DFT results

## Cd2Si2As3N (C2)
HSE06 hybrid DFT results
remark: doubtful
harmonic mean of the directional hole effective masses: 0.562 m_e

## CsLaIn2I6 (R3)
DFT-LDA results
harmonic mean of the directional hole effective masses: 0.548 m_e
polycrystalline shear modulus in the Voigt-Reuss-Hill approximation: 1.71 GPa
isotropic Young's modulus in the Voigt–Reuss–Hill (VRH) scheme: 4.91 GPa
elastic stiffness c11: 16.17 GPa
elastic stiffness c12: 14.34 GPa

## Al8As5Sb3 (R3m)
optPBE-vdW results
harmonic mean of the directional hole effective masses: 0.281 m_e

## Sr₃GeN₃ (R3̄)
r2SCAN meta-GGA results
harmonic mean of the directional hole effective masses: 0.953 m_e

## Hg₃Zn₃S₄Se₂ (P3m1)
DFT (PBEsol) results
remark: doubtful: the gap is so narrow that the bands may be inverted
harmonic mean of the directional hole effective masses: 0.106 m_e

## LiTaOsGe (F4̄3m)
WC results
harmonic mean of the directional hole effective masses: 0.481 m_e

## ScTlSSe (P6̄m2)
DFT (PBEsol) results
harmonic mean of the directional hole effective masses: 0.267 m_e
polycrystalline shear modulus in the Voigt-Reuss-Hill approximation: 29.89 GPa
isotropic Young's modulus in the Voigt–Reuss–Hill (VRH) scheme: 75.54 GPa
elastic stiffness c11: 89.20 GPa
elastic stiffness c12: 31.06 GPa

## K₂PdS₃ (C2/m)
BLYP results
remark: doubtful
harmonic mean of the directional hole effective masses: 1.316 m_e

## Ti₂SnO₆ (P3̄1m)
r2SCAN meta-GGA results
harmonic mean of the directional hole effective masses: 1.366 m_e

## CsK₃AuCl₃ (Pm3̄m)
DFT-LDA results
remark: doubtful
harmonic mean of the directional hole effective masses: 4.355 m_e

## BaSrBi₂S₅ (Cm)
r2SCAN meta-GGA results
remark: doubtful
harmonic mean of the directional hole effective masses: 0.422 m_e

## SrCaHf2O6 (Pmc21)
r2SCAN+rVV10 results
harmonic mean of the directional hole effective masses: 0.932 m_e